Simulation summary

Ca3PbF8 in P4/mmm, neutral F self-interstitial, 24-atom cell, chemical potentials of the pure elements by DFT-r2SCAN (remark: doubtful: it includes the strain energy of another functional's geometry) → defect formation energy -0.68 eV
Hf3ZrSi4Se2S2 in Cm, neutral Se-on-S antisite, 48-atom cell, from the pure elements by MACE-MPA-0 (machine-learned potential) → defect formation energy 0.45 eV
Pb3Si2C3, neutral Pb vacancy (next to 3 C) in a sheet, 32-atom cell, chemical potentials of the pure elements by PET-MAD-S 1.6 (machine-learned potential) → defect formation energy 0.79 eV
stannite copper cadmium tin selenide in I-42m, neutral Sn vacancy, 32-atom cell, chemical potentials of the pure elements by DFT-PBEsol → defect formation energy 2.91 eV